Simulation summary

crystal; symmetry; case; theory; remark; best power factor with holes, as a mean over directions, by a model fitted to full matrix elements [μW/(cm K²)]
ilmenite-type MgGeO3; R-3; -; a model fitted to full electron-phonon transport (PBEsol, on bands fitted to HSE06's); -; 12
Cd3Te2S; Imm2; carriers: holes; a model fitted to full electron-phonon transport (PBEsol, on bands fitted to HSE06's, with spin-orbit coupling); not converged; 7.9